1. rutile cell of 8 TiO2 formula units in which 1 In and 1 V occupy Ti sites, lowest-energy configuration found, relaxed to zero stress, space group P1, ideal rutile axes with a ≤ b, single domain at 0 K and constant strain: r2SCAN+rVV10 with PBEsol's Born charges and ε∞ (remark: this method missed its lab check; the cell is polar, so this may be a frozen ferroelectric's response; undoped rutile TiO2 comes out much too soft) lowest principal static dielectric constant 49.5, principal static dielectric constant ε2 (ε1 ≤ ε2 ≤ ε3) 61.5, largest eigenvalue of the static dielectric tensor 70.6
2. rutile cell of 8 TiO2 formula units in which 1 Mg and 1 W occupy Ti sites, lowest-energy configuration found, relaxed to zero stress, space group P1, ideal rutile axes with a ≤ b, single domain at 0 K and constant strain: PBEsol (remark: the same calculation in r2SCAN+rVV10 missed its lab check; the cell is polar, so this may be a frozen ferroelectric's response; undoped rutile TiO2 comes out much too soft) lowest principal static dielectric constant 79.8, principal static dielectric constant ε2 (ε1 ≤ ε2 ≤ ε3) 92.8, largest eigenvalue of the static dielectric tensor 121
3. perovskite-phase SrTiO3 with Ce occupying 1 of the Ti sites in 8 formula units, stress-free, space group R3, pseudocubic axes a ≤ b ≤ c, single domain at 0 K and fixed strain: LDA (remark: the same calculation in r2SCAN+rVV10 missed its lab check; the cell is polar, so this may be a frozen ferroelectric's response; omits the quantum motion that keeps real SrTiO3 non-polar) lowest principal static dielectric constant 44.9, principal static dielectric constant ε2 (ε1 ≤ ε2 ≤ ε3) 53.8, largest eigenvalue of the static dielectric tensor 53.8
4. perovskite-structured BaSnO3, coherent (111) film at -2% biaxial strain, one R-3m domain, pseudocubic axes a, b, c from shortest to longest, 0 K, strain held constant: r2SCAN+rVV10 with PBEsol's Born charges and ε∞ (remark: not checked against measurements) lowest principal static dielectric constant 16.2, principal static dielectric constant ε2 (ε1 ≤ ε2 ≤ ε3) 16.3, largest eigenvalue of the static dielectric tensor 18.4
5. Bi-doped anatase TiO2 with 2 Bi substituting for Ti and 1 oxygen vacancy per 16 formula units, stress-free P-1 cell, most stable atomic arrangement found, axes from the ideal anatase lattice (a ≤ b), evaluated for a single domain at 0 K with strain clamped: r2SCAN+rVV10 with PBEsol's Born charges and ε∞ (remark: this method missed its lab check; the anatase cell is partly reconstructed) lowest principal static dielectric constant 27.6, principal static dielectric constant ε2 (ε1 ≤ ε2 ≤ ε3) 36.4, largest eigenvalue of the static dielectric tensor 49.6
6. Y/Nb-substituted SrTiO3 in the perovskite structure (1 Ti-site Y and 1 Ti-site Nb per 8 f.u.), 0 K clamped monodomain response, lowest-energy atomic arrangement found, zero-stress geometry in P1, axes apc ≤ bpc ≤ cpc: LDA (remark: the same calculation in r2SCAN+rVV10 missed its lab check; the cell is polar, so this may be a frozen ferroelectric's response; omits the quantum motion that keeps real SrTiO3 non-polar) lowest principal static dielectric constant 49.3, principal static dielectric constant ε2 (ε1 ≤ ε2 ≤ ε3) 69.5, largest eigenvalue of the static dielectric tensor 72.8
7. coherent rutile TiO2/GeO2 multilayer with periodic (110) stacking, 2 and 1 cation planes in turn, stress-free, space group Cmmm, the ideal rutile cell's axes a ≤ b, single domain at 0 K and fixed strain: PBEsol (remark: the same calculation in r2SCAN+rVV10 missed its lab check; undoped rutile TiO2 comes out much too soft) lowest principal static dielectric constant 43.0, principal static dielectric constant ε2 (ε1 ≤ ε2 ≤ ε3) 91.7, largest eigenvalue of the static dielectric tensor 499
8. perovskite-structured BaTiO3, (110) film at +2% biaxial strain, space group Cm, pseudocubic axes a ≤ b, single domain at 0 K and fixed strain: LDA (remark: the same calculation in r2SCAN+rVV10 missed its lab check; the cell is polar, so this may be a frozen ferroelectric's response) lowest principal static dielectric constant 29.0, principal static dielectric constant ε2 (ε1 ≤ ε2 ≤ ε3) 63.7, largest eigenvalue of the static dielectric tensor 63.8
9. perovskite-phase SrTiO3 with Ba occupying 3 of the Sr sites in 8 formula units, one quasi-random cell, stress-free, space group Cm, pseudocubic axes a ≤ b ≤ c, single domain at 0 K and fixed strain: LDA (remark: the same calculation in r2SCAN+rVV10 missed its lab check; functionals disagree over twofold along one direction; the cell is polar, so this may be a frozen ferroelectric's response; omits the quantum motion that keeps real SrTiO3 non-polar) lowest principal static dielectric constant 179, principal static dielectric constant ε2 (ε1 ≤ ε2 ≤ ε3) 349, largest eigenvalue of the static dielectric tensor 396
10. rutile TiO2, (101) film strained 25% of the way to the lattice of SnO2, space group P21/c, the ideal rutile cell's axes, single domain at 0 K and fixed strain: LDA (remark: the same calculation in r2SCAN+rVV10 missed its lab check; its symmetry isn't settled; undoped rutile TiO2 comes out much too soft) lowest principal static dielectric constant 265, principal static dielectric constant ε2 (ε1 ≤ ε2 ≤ ε3) 354, largest eigenvalue of the static dielectric tensor 990
11. rutile TiO2 with 2 Ti replaced by Y and 2 O by F in a supercell of 8 formula units, lowest-energy configuration found, relaxed to zero stress, space group P1, ideal rutile axes with a ≤ b, single domain at 0 K and constant strain: LDA (remark: the same calculation in r2SCAN+rVV10 missed its lab check; the rutile cell is partly reconstructed; undoped rutile TiO2 comes out much too soft) lowest principal static dielectric constant 14.2, principal static dielectric constant ε2 (ε1 ≤ ε2 ≤ ε3) 32.7, largest eigenvalue of the static dielectric tensor 52.0
12. coherent rutile TiO2/GeO2 multilayer with periodic (110) stacking, 1 and 3 cation planes in turn, stress-free, space group Pmm2, the ideal rutile cell's axes a ≤ b, single domain at 0 K and fixed strain: LDA (remark: the same calculation in r2SCAN+rVV10 missed its lab check; functionals disagree on whether it's polar; the cell is polar, so this may be a frozen ferroelectric's response; undoped rutile TiO2 comes out much too soft) lowest principal static dielectric constant 18.8, principal static dielectric constant ε2 (ε1 ≤ ε2 ≤ ε3) 26.4, largest eigenvalue of the static dielectric tensor 151
13. perovskite CaTiO3 with 2 Sn for Ti in 8 formula units, one quasi-random cell, stress-free, space group P21, pseudocubic axes a ≤ b ≤ c, single domain at 0 K and fixed strain: r2SCAN+rVV10 with PBEsol's Born charges and ε∞ (remark: this method missed its lab check; a very soft mode makes the permittivity uncertain along one axis; functionals disagree over twofold along one direction; r2SCAN+rVV10 overestimates undoped CaTiO3's permittivity) lowest principal static dielectric constant 113, principal static dielectric constant ε2 (ε1 ≤ ε2 ≤ ε3) 150, largest eigenvalue of the static dielectric tensor 440
14. rutile TiO2 with 1 Zn for Ti and 2 Ta for Ti in 8 formula units, lowest arrangement found, stress-free, space group Immm, the ideal rutile cell's axes a ≤ b, single domain at 0 K and fixed strain: LDA (remark: the same calculation in r2SCAN+rVV10 missed its lab check; functionals disagree on whether it's polar; undoped rutile TiO2 comes out much too soft) lowest principal static dielectric constant 122, principal static dielectric constant ε2 (ε1 ≤ ε2 ≤ ε3) 137, largest eigenvalue of the static dielectric tensor 560
15. perovskite SrTiO3 with 1 Sn for Ti in 8 formula units, stress-free, space group R3, pseudocubic axes a ≤ b ≤ c, single domain at 0 K and fixed strain: PBEsol (remark: the same calculation in r2SCAN+rVV10 missed its lab check; the cell is polar, so this may be a frozen ferroelectric's response; omits the quantum motion that keeps real SrTiO3 non-polar) lowest principal static dielectric constant 94.0, principal static dielectric constant ε2 (ε1 ≤ ε2 ≤ ε3) 129, largest eigenvalue of the static dielectric tensor 129
16. anatase TiO2 with 1 S for O in 8 formula units, stress-free, space group P1, the ideal anatase cell's axes a ≤ b, single domain at 0 K and fixed strain: PBEsol (remark: the same calculation in r2SCAN+rVV10 missed its lab check; functionals give different space groups; the cell is polar, so this may be a frozen ferroelectric's response) lowest principal static dielectric constant 32.4, principal static dielectric constant ε2 (ε1 ≤ ε2 ≤ ε3) 46.7, largest eigenvalue of the static dielectric tensor 90.0
17. perovskite-structured SrHfO3, coherent (111) film at +2% biaxial strain, one P21/c domain, pseudocubic axes a, b, c from shortest to longest, 0 K, strain held constant: r2SCAN+rVV10 with PBEsol's Born charges and ε∞ (remark: not checked against measurements) lowest principal static dielectric constant 26.7, principal static dielectric constant ε2 (ε1 ≤ ε2 ≤ ε3) 33.4, largest eigenvalue of the static dielectric tensor 33.5
18. rutile cell of 8 TiO2 formula units in which 1 Al and 1 Ta occupy Ti sites, coherent (101) epitaxy on MoO2, most stable of the configurations tested, P1, ideal rutile setting, single-domain state at 0 K, strain held fixed: PBEsol (remark: the same calculation in r2SCAN+rVV10 missed its lab check; for one orientation of the dopants; undoped rutile TiO2 comes out much too soft) lowest principal static dielectric constant 81.0, principal static dielectric constant ε2 (ε1 ≤ ε2 ≤ ε3) 125, largest eigenvalue of the static dielectric tensor 183
19. perovskite-structured CaGeO3, stress-free Pnma structure, pseudocubic axes a ≤ b ≤ c, single domain, 0 K, constant strain: r2SCAN+rVV10 with PBEsol's Born charges and ε∞ lowest principal static dielectric constant 16.8, principal static dielectric constant ε2 (ε1 ≤ ε2 ≤ ε3) 17.8, largest eigenvalue of the static dielectric tensor 18.6
20. RP Sr4Ti3O10, (001) film at -1% biaxial strain, space group Cmce, the ideal Ruddlesden-Popper cell's axes a ≤ b, single domain at 0 K and fixed strain: r2SCAN+rVV10 with PBEsol's Born charges and ε∞ (remark: this method missed its lab check) lowest principal static dielectric constant 42.8, principal static dielectric constant ε2 (ε1 ≤ ε2 ≤ ε3) 117, largest eigenvalue of the static dielectric tensor 118
21. perovskite CaTiO3 with 1 Ga for Ti and 1 F for O in 8 formula units, lowest arrangement found, stress-free, space group P1, pseudocubic axes a ≤ b ≤ c, single domain at 0 K and fixed strain: LDA (remark: the same calculation in r2SCAN+rVV10 missed its lab check; functionals disagree on how polar it is; the cell is polar, so this may be a frozen ferroelectric's response; r2SCAN+rVV10 overestimates undoped CaTiO3's permittivity) lowest principal static dielectric constant 85.3, principal static dielectric constant ε2 (ε1 ≤ ε2 ≤ ε3) 115, largest eigenvalue of the static dielectric tensor 204
22. Al-substituted rutile TiO2 (16-f.u. supercell, 2 Al_Ti, 1 oxygen vacancy), lowest arrangement found, (101) film strained 50% of the way to the lattice of RuO2, space group P1, the ideal rutile cell's axes, single domain at 0 K and fixed strain: LDA (remark: the same calculation in r2SCAN+rVV10 missed its lab check; the rutile cell can't hold a distortion that may lower it; for one orientation of the dopants; the cell is polar, so this may be a frozen ferroelectric's response; undoped rutile TiO2 comes out much too soft) lowest principal static dielectric constant 58.2, principal static dielectric constant ε2 (ε1 ≤ ε2 ≤ ε3) 89.2, largest eigenvalue of the static dielectric tensor 338
23. Lu-doped anatase TiO2 with 2 Lu substituting for Ti and 1 oxygen vacancy per 12 formula units, most stable configuration found, cell and ions fully relaxed, P1 symmetry, ideal anatase axes (a ≤ b), single-domain response at fixed strain, T = 0 K: r2SCAN+rVV10 with PBEsol's Born charges and ε∞ (remark: this method missed its lab check) lowest principal static dielectric constant 20.6, principal static dielectric constant ε2 (ε1 ≤ ε2 ≤ ε3) 34.5, largest eigenvalue of the static dielectric tensor 49.0
24. anatase-type TiO2 with Hf occupying 4 of the Ti sites in 8 formula units, one special quasirandom structure, stress-free, space group P21, ideal anatase axes ordered a ≤ b, monodomain, fixed strain, T = 0 K: PBEsol (remark: the same calculation in r2SCAN+rVV10 missed its lab check; the cell is polar, so this may be a frozen ferroelectric's response) lowest principal static dielectric constant 17.4, principal static dielectric constant ε2 (ε1 ≤ ε2 ≤ ε3) 39.0, largest eigenvalue of the static dielectric tensor 65.3
25. perovskite-structured YScO3, stress-free Pnma structure, pseudocubic axes a ≤ b ≤ c, single domain, 0 K, constant strain: LDA lowest principal static dielectric constant 21.0, principal static dielectric constant ε2 (ε1 ≤ ε2 ≤ ε3) 24.2, largest eigenvalue of the static dielectric tensor 30.8
26. anatase-type TiO2 with Te occupying 3 of the Ti sites in 8 formula units, one special quasirandom structure, stress-free, space group P1, ideal anatase axes ordered a ≤ b, monodomain, fixed strain, T = 0 K: LDA (remark: the same calculation in r2SCAN+rVV10 missed its lab check; the anatase cell is partly reconstructed; the cell is polar, so this may be a frozen ferroelectric's response) lowest principal static dielectric constant 20.8, principal static dielectric constant ε2 (ε1 ≤ ε2 ≤ ε3) 27.9, largest eigenvalue of the static dielectric tensor 44.6
27. Al/Ta-substituted SrTiO3 in the perovskite structure (1 Ti-site Al and 1 Ti-site Ta per 8 f.u.), most stable configuration found, fully relaxed, Pm symmetry, pseudocubic a ≤ b ≤ c, clamped single-domain values at 0 K: LDA (remark: the same calculation in r2SCAN+rVV10 missed its lab check; functionals disagree over twofold along one direction; the cell is polar, so this may be a frozen ferroelectric's response; omits the quantum motion that keeps real SrTiO3 non-polar) lowest principal static dielectric constant 131, principal static dielectric constant ε2 (ε1 ≤ ε2 ≤ ε3) 156, largest eigenvalue of the static dielectric tensor 184
28. rutile TiO2 with 4 Ce for Ti in 8 formula units, one quasi-random cell, stress-free, space group P1, the ideal rutile cell's axes a ≤ b, single domain at 0 K and fixed strain: PBEsol (remark: the same calculation in r2SCAN+rVV10 missed its lab check; the rutile cell is partly reconstructed; the cell is polar, so this may be a frozen ferroelectric's response; undoped rutile TiO2 comes out much too soft) lowest principal static dielectric constant 25.9, principal static dielectric constant ε2 (ε1 ≤ ε2 ≤ ε3) 39.3, largest eigenvalue of the static dielectric tensor 42.4
29. perovskite-structured LaInO3, stress-free Pnma structure, pseudocubic axes a ≤ b ≤ c, single domain, 0 K, constant strain: PBEsol lowest principal static dielectric constant 22.8, principal static dielectric constant ε2 (ε1 ≤ ε2 ≤ ε3) 25.2, largest eigenvalue of the static dielectric tensor 31.0
30. Er-substituted rutile TiO2 (8-f.u. supercell, 2 Er_Ti, 1 oxygen vacancy), most stable configuration found, fully relaxed cell, orthorhombic Imm2, parent rutile axes with a ≤ b, monodomain, constant strain, T = 0 K: PBEsol (remark: the same calculation in r2SCAN+rVV10 missed its lab check; undoped rutile TiO2 comes out much too soft) lowest principal static dielectric constant 14.4, principal static dielectric constant ε2 (ε1 ≤ ε2 ≤ ε3) 42.8, largest eigenvalue of the static dielectric tensor 47.5
31. Mg/Ta-substituted CaTiO3 in the perovskite structure (1 Ti-site Mg and 2 Ti-site Ta per 8 f.u.), 0 K clamped monodomain response, lowest-energy atomic arrangement found, zero-stress geometry in P1, axes apc ≤ bpc ≤ cpc: PBEsol (remark: the same calculation in r2SCAN+rVV10 missed its lab check; the cell is polar, so this may be a frozen ferroelectric's response; r2SCAN+rVV10 overestimates undoped CaTiO3's permittivity) lowest principal static dielectric constant 58.7, principal static dielectric constant ε2 (ε1 ≤ ε2 ≤ ε3) 132, largest eigenvalue of the static dielectric tensor 166
32. anatase TiO2:Er,Ta (1 Er and 1 Ta at Ti sites, 8-formula-unit cell), most stable configuration found, cell and ions fully relaxed, P1 symmetry, ideal anatase axes (a ≤ b), single-domain response at fixed strain, T = 0 K: PBEsol (remark: the same calculation in r2SCAN+rVV10 missed its lab check; the cell is polar, so this may be a frozen ferroelectric's response) lowest principal static dielectric constant 22.5, principal static dielectric constant ε2 (ε1 ≤ ε2 ≤ ε3) 60.6, largest eigenvalue of the static dielectric tensor 66.6